Calculated properties

Crystal & Space group & Theory & Formation energy per atom [eV per atom] \\
\hline
CaLaNi2O6 & Fm-3m & PBEsol & -1.95 \\
Au-Bi compound AuBi₃ & Fm3̄m, no. 225 & LDA & 0.17 \\